Within SCAN, CdAl2SO3 [R-3m] (remark: doubtful: it includes the strain energy of another functional's geometry) is found to have a heat of formation of -2.19 eV per atom.

YTaSe2S4 [Pm] was studied in r2SCAN+D3(BJ), where its heat of formation equals -1.15 eV per atom.

ordered InSe0.5S0.5 [R3m] was studied in r2SCAN+rVV10 (remark: doubtful: it includes the strain energy of another functional's geometry), where its heat of formation equals -0.69 eV per atom.

Within DFT-PBEsol, LaTeF [P4/nmm] is found to have a heat of formation of -2.73 eV per atom.

ordered Ga0.5Al1.5BAs3 [Cm] was studied in DFT-PBE, where its heat of formation equals -0.15 eV per atom.

Within PET-MAD-S 1.6 (machine-learned potential), Si3H [P-3m1] (remark: doubtful: it includes the strain energy of another functional's geometry) is found to have a heat of formation of 0.05 eV per atom.

Within DFT-PBE, Ti2VMoSi8 [C222] is found to have a heat of formation of -0.50 eV per atom.

Zr2TiNbN4 [C2/m] was studied in DFT-PBEsol (remark: doubtful: it includes the strain energy of another functional's geometry), where its heat of formation equals -1.97 eV per atom.